amorphous SiO2 with 4.1 OH/nm², band of the C-C stretch of CH2 bonded to C and Si (mixed with the C-C stretch of CH3 bonded to C; rock of CH3 bonded to C; one mode per cell) at the reacting site after the step O-H* + O-Si(nPr)Cl2* → (O)2Si(nPr)Cl* + HCl (earlier: Si(nPr)Cl3 binds at O-H and loses Cl as HCl), 1.5 nm² cell | r2SCAN+rVV10 (remark: such values missed their lab check in r2SCAN+rVV10; one small patch, and a learned potential made the glass; the product may have lower forms) | vibrational frequency in the harmonic approximation 914 cm^-1 | harmonic vibrational frequency upon H-to-D isotopic substitution 721 cm^-1